Calculated properties

Calculations on atomic oxygen adsorbed as a layer on Al-terminated Al3Ta(110) (1.4 nm² cell) with optB88-vdW//rev-vdW-DF2 (remark: not checked against measurements; the surface itself rearranges; lies above a mixture of thinner and denser layers in rev-vdW-DF2) yield an integral formation energy per adsorbate at 12.9 nm⁻², referred to gaseous O2 of -4.23 eV.
Calculations on the substitutional-interstitial Cu-N pair (Cu on the Al site) in aluminum (Fm-3m) (108-site supercell) with DFT (r2SCAN) (remark: not checked against measurements; may not be converged with the k-mesh) yield an E_b of the most stable configuration found (E_b > 0 for attraction) of 0.023 eV.
Calculations on the ligand-exchange pathway from WF6 + BCl3 to WClF5 + BCl2F in the gas phase with ωB97X-D3(BJ) yield an entropy of the singlet transition state for step 1 of 2 relative to the separated reactants at 298 K and 1 bar of -143.7 J/(mol K) and a zero-point vibrational energy (ZPVE) of the transition state relative to the separated reactants for singlet step 1 of 2 of 1.8 kJ mol⁻¹.
Calculations on zinc blende Al0.75Sc0.25N with Hf on 18.8% of the cation sites and compensating vacancies on 6.25% of the cation sites (stress-free, one quasi-random Al24Sc12Hf9N48 cell) with DFT (r2SCAN) (remark: not checked against measurements) yield an a-axis length of 4.610 Å.
With r²SCAN-D4//ωB97X-D3(BJ), we obtain for the gas-phase dissociative ionization e⁻ + Bi(OtBu)3 → Bi(OtBu)2 + OtBu⁺ (rearranged) + 2 e⁻ (remark: not checked against measurements) a thermodynamic energy threshold E_thr at 0 K of 8.63 eV.
With harmonic transition-state theory on RPBE//rev-vdW-DF2, we obtain for the reaction Ru(Me-amd)2(CO)2* → Ru(Me-amd)2(CO)* + CO* on Al-terminated RuAl(100) (Me-amd: N,N'-dimethylacetamidinate) (remark: DFT didn't follow the whole path) a log10(k_1/s⁻¹), forward step, T = 200 °C of 2.4, a log10(k_1/s⁻¹), forward step, T = 300 °C of 4.3, a log10(k_1/s⁻¹), forward step, T = 400 °C of 5.6, a log10 of the reverse rate coefficient in s⁻¹ per surface site at 300 °C, for unit coverages of the reacting species of -11.0 and a log10 of the reactive sticking coefficient at 300 °C of -17.5.
Calculations on the initial uptake of bis(ethylcyclopentadienyl)ruthenium after the inhibitor 1,3-dimethylimidazol-2-ylidene (100 Pa; a layer with a one-molecule gap in each cell wherever it stays) on bare Ru(0001) against SiOCH (modelled by methylated amorphous SiO2 with 2.8 Si-CH3 and 1.4 OH per nm²) (precursor at 10 Pa) with transition-state theory on optB88-vdW//r²SCAN+rVV10 (no better than guessing on published processes) (remark: r2SCAN+rVV10 missed its lab check on sticking probabilities; first steps on ideal surfaces, not a film's selectivity; one patch of a glass that a learned potential made; the slab may have a lower form; this approach missed its lab check on selectivity; uptake on Ru(0001) is rough; uptake on SiOCH may be too high) yield a log10 of the relative uptake rate on Ru(0001) versus SiOCH at 250 °C of 10.0 and a log10 of the relative uptake rate on Ru(0001) versus SiOCH at 350 °C of 7.6.
Calculations on CF2C(O)O/Ir(111) with r²SCAN+rVV10//rev-vdW-DF2 (remark: the same calculation in rev-vdW-DF2 missed its lab check) yield a formation energy ΔE_f with respect to gaseous H2O, CH4, HF and H2 of 4.01 eV.
Calculations on the etch step (*Ge)(*GeH)(*Si)SiH + HCl(g) → (*Ge)(*Si)SiHCl + *GeH2 (HCl breaking the Si-Ge dimer bond) on (100)-(2×1) Si0.5Ge0.5 with one H on each dimer atom (at a site where one Si atom starts bonded to H at 1.49, Si at 2.36, Ge at 2.40, Ge at 2.45 Å, 1.22 nm² cell) with r²SCAN+rVV10 (remark: not checked against measurements; one random arrangement of the alloy) yield a pre-reaction adsorption energy, negative for a bound state of -0.16 eV and an energy of reaction, separated reactants to product of -0.89 eV.
Calculations on a zinc-vacancy complex (V_{Si}–Zn_{Si}) in silicon (in its lowest form at each charge) with DD-r²SCAN (remark: the spin is unsure) yield a V_rel (q = -2, E_F = VBM) of -10.2 Å^3, a relaxation volume (charge state -2, electron reservoir at the CBM) of -4.8 Å^3, a linear strain dependence of the formation energy under in-plane biaxial tension on (001), defect charge -2, Fermi level pinned at the valence band edge of 80 meV/%, a lowest slope of formation energy vs. tensile strain among defect orientations, uniaxial stress along [110], charge -2, Fermi level at the valence band maximum of 12 meV/% and a maximum strain derivative of the defect formation energy over orientations, uniaxial tension along [110], charge state -2, Fermi level at the VBM of 63 meV/%.
Calculations on gaseous BBr2I⁻ (doublet, anion of: dibromoiodoborane) with ωB97X-D3(BJ) yield a zero-point energy E_ZP of 0.126 eV.
With PBE0-D3(BJ)//ωB97X-D3(BJ), we obtain for dissociative electron attachment to gas-phase BHCl2 yielding Cl⁻ and BHCl (remark: not checked against measurements) a thermodynamic energy threshold E_thr at 0 K of 1.65 eV.
Calculations on the gas-phase dissociative ionization e⁻ + ZrH3(SH) → ZrH2(SH)⁺ + H + 2 e⁻ with B2GP-PLYP-D3(BJ)//ωB97X-D3(BJ) (remark: not checked against measurements) yield a thermodynamic energy threshold E_thr at 0 K of 10.13 eV.
Calculations on gaseous GeH2I (name: iodogermyl radical) with ωB97X-D3(BJ) yield a zero-point energy E_ZP of 0.406 eV.
With scalar-relativistic r²SCAN, we obtain for an isolated pair of neutral V and Co atoms (lowest electronic state found) an E(HOMO) at a distance of 1.8 Å of -3.40 eV.
Calculations on Rh on Si's site in α-Si3N4 (P31c) (on the 6c site with 4 N neighbours at a mean 1.74 Å) with DFT (r2SCAN) (remark: this charge state isn't settled) yield a distance between Rh and its nearest neighbor N in the -2 charge state of 2.02 Å, an off-centre displacement of the Rh atom at charge -2 of 0.45 Å, a distance between Rh and its nearest neighbor N in the -4 charge state of 2.04 Å, an off-centre displacement of the Rh atom at charge -4 of 0.69 Å, a distance between Rh and its nearest neighbor N in the -5 charge state of 2.08 Å and an off-centre displacement of the Rh atom at charge -5 of 0.81 Å.
Calculations on gaseous AsCl(NHMe) (name: chloro(methylamido)arsenic) with ωB97M-V//ωB97X-D3(BJ) (remark: not checked against measurements) yield an electron affinity E(optimized neutral) − E(optimized anion) of 1.40 eV.
Calculations on an O atom (bonded to 1 H at 0.96 Å and 1 Si at 1.61 Å with an angle of 120°; 3.3 Å into the amorphous SiO2 from the interface) in a stack of SiO2/Si(001) stack (structure 4) with r²SCAN ΔSCF on HSE06 geometries (remark: atoms' shifts narrowly missed their lab check; one small model of the interface) yield an O 1s CLS vs. mean BE inside a-SiO2 of 0.11 eV.
Calculations on perovskite SrTiO3:Ba (3 Ba_Sr per 4 f.u.) (lowest arrangement found, (001) film at +3% biaxial strain, space group Pmm2, pseudocubic axes a ≤ b) with r²SCAN+rVV10 (remark: not checked against measurements; for one orientation of the dopants; the cell is polar, so this may be a frozen ferroelectric's response; omits the quantum motion that keeps real SrTiO3 non-polar; includes local shifts around the defects) yield a formal-charge ionic polarization of 32.1 μC cm⁻².
With RPBE + transition-state theory with r²SCAN vibrations, we obtain for Ni_Si-V_Si pair in nickel monosilicide (Pnma) (remark: the same calculation in r2SCAN missed its lab check on diffusion in compounds; its lowest form is Ni vacancy plus 2 × Ni on Si's site; a lower path may exist) a log10 D_d ∥ a (defect diffusivity in cm²/s, T = 300 °C) of -14.6.
With RPBE//r²SCAN+rVV10, we obtain for the reaction I(g) → I(surface) on I-covered Cu(111) at a coverage of 9.1 I atoms/nm², starting from the clean surface (0.66 nm² cell) (remark: r2SCAN+rVV10 missed its lab check; a rebuilt layer, which a real surface needn't reach) an average reaction energy from zero to this coverage of -1.67 eV.
Calculations on gaseous RuH4 (name: ruthenium tetrahydride) with ωB97M-V//ωB97X-D3(BJ) yield a spin multiplicity of the ground state of 1.
Calculations on Al on Si's site in alpha-quartz SiO2 (P3221) with hybrid DFT (HSE06) (remark: a lower state may be missing; the host's gap may be too narrow; not checked against measurements) yield a (1+/0) level relative to the valence band maximum of 0.20 eV, a (1+/0) level's depth below the conduction band minimum of 7.61 eV, a (0/1-) level relative to the valence band maximum of 1.34 eV and a (0/1-) level's depth below the conduction band minimum of 6.48 eV.
Calculations on CCHCH2O/Co(0001) with rev-vdW-DF2 yield a Bader net charge Q_ads of -1.08 e, a ΔΦ upon adsorption (1 adsorbate per 0.85 nm²) of -0.73 eV and a highest harmonic vibrational frequency of the adsorbate of 3042 cm⁻¹.